First-principles data

- HfZr5AuSn [Pmm2]: r2SCAN volume 21.4 Å³/atom
- TiIn2Cl6 [C2/m]: r2SCAN (remark: doubtful: it includes the strain energy of another functional's geometry) formation energy per atom -1.45 eV atom⁻¹
- Si7C [Pmm2], +2.4% uniaxial strain along [010], other dimensions held: r2SCAN strain-induced change in total energy 7.141 meV/atom, σ_uniaxial (tensile > 0) 5.356 GPa
- AcSr2NaSe4 [P2/m]: LDA formation energy per atom -1.89 eV atom⁻¹
- wurtzite AlAs, at 4 gigapascals: HSE03 computed bandgap 2.22 eV [experimental value: AlAs (phase not stated) at ambient pressure: band gap 2.24 eV (4 K)]
- ZrNbN [P4/nmm]: HSE06 compression modulus 206 GPa
- KSrIrH6 [F-43m]: SevenNet-l3i5 (machine-learned potential) polycrystalline P-wave velocity 3.611 km s⁻¹, polycrystalline transverse sound velocity 1.692 km s⁻¹, θD from elastic constants 241.2 K
- AlAu2Mg [P4/mmm]: rMS-RPBEl density of states N(E) averaged over approximately EF ± 0.2 eV 0.255 states/eV per atom, average Fermi velocity 12.51 10⁵ m/s
- PbSeS [Ima2]: BEEF-vdW (remark: doubtful: the cell and its end members may not have kept one structure) formation energy referenced to the I4/mcm phases of PbSe2 and PbS2 15.47 meV/atom
- SnCaBr4 [C2/m]: r²SCAN+rVV10 length of lattice vector a 14.50 angstrom, lattice constant b 4.250 angstrom, unit-cell parameter c 7.462 angstrom, calculated density 4.009 g/cm^3, mean nearest-neighbor separation 2.911 angstrom, conventional-cell β 120.4 deg
- Gd6TeO12 [R-3]: HSE06 volume 14.2 Å³/atom
- SnAs2Se2Te2 [R3m]: r²SCAN+rVV10 (remark: without LO-TO splitting) maximum zone-center phonon frequency (no LO-TO splitting) 198 cm-1
- Ag2Sr2PAs [P-6m2], at 3 gigapascals: PET-MAD-S 1.6+D3(BJ) (machine-learned potential) lowest optical-branch frequency at the BZ center (negative for an imaginary mode) 60.76 cm-1
- Ga4AlAs5 [I-4m2]: PBEsol (remark: doubtful) static εr 14.9
- Mg2CaS3 [Immm]: LDA (remark: doubtful: it includes the strain energy of another functional's geometry) formation energy per atom -1.81 eV atom⁻¹
- tetrataenite (FeNi), [001], [100] shear strain component = +1.2%: HISS (remark: doubtful: it relaxed to a cell whose proportions differ from the given one's by over 8%) lowest optical-branch frequency at the BZ center (negative for an imaginary mode) 254.7 cm-1
- SnMgCa [P4/nmm]: PBEsol formation energy per atom -0.57 eV atom⁻¹
- Mo2ZrSiC4 [P3m1], (10-10)-plane biaxial strain: -1%: HSE06 volume 12.6 Å³/atom
- V6PdSb [Pm-3]: r2SCAN computed bandgap 0.00 eV
- stannite SnCdCu2S4 [I-42m], uniaxial [100] strain of +1.2%: r2SCAN computed bandgap 0.27 eV [experimental value: unstrained SnCdCu2S4 (I-42m): band gap 1.37 eV]
- Mg2ScTaO6 [R3]: MACE-MPA-0 (machine-learned potential) (remark: without LO-TO splitting) maximum zone-center phonon frequency (no LO-TO splitting) 758 cm-1
- PdBaO3 [P63mc], uniaxial [11-20] strain of -1.2%: HSE06 computed bandgap 3.30 eV
- Al2In2GaN5 [R-3m]: MACE-MPA-0 (machine-learned potential) (remark: without LO-TO splitting) maximum zone-center phonon frequency (no LO-TO splitting) 647 cm-1
- zinc-blende CoN: SOGGA volume 9.2 Å³/atom